DFT results

According to r²SCAN ΔSCF, a Zn atom (with a share of the trapped electrons; neighbours O at 1.93 and 2.00 Å; nearest metal Zn at 2.55 Å; 1.6 Å from the defect) at an O vacancy holding one H (charge -1; as H on metal; the missing O was bonded to 4 Zn; nearest metals Zn at 1.6 Å, Zn at 1.6 Å, Zn at 1.8 Å, Zn at 2.1 Å and Zn at 3.3 Å) in amorphous In-Zn-O with In:Zn = 1:2 (remark: not checked against measurements; a learned potential made the glass; it may ionize in a larger cell; metals trap two of the electrons, and in HSE06 such forms are almost never as stable as charge +1; without the cell's charged background, about 0.2 eV higher per unit of positive charge) has a zinc 2p core-level binding energy minus its mean value in the film without defects of 0.40 eV.